free-standing (001) slab of polar orthorhombic (Pca21) Hf$_{0.5}$Zr$_{0.5}$O$_2$ with 12 cation layers, polarization along the c axis, alternating Hf/Zr layers, OH⁻ added to the positive side and H⁺ to the negative side, 1 of each per 26 Å² surface cell
functional: r²SCAN+rVV10
remark: not checked against measurements
longitudinal surface stress along the 5.04 Å edge of the surface cell (negative if compressive): 2.36 N/m
surface stress ⊥ 5.04 Å cell edge (+ tensile, − compressive): -0.33 N/m
surface shear stress magnitude along the 5.04 Å cell vector: 2.49 N/m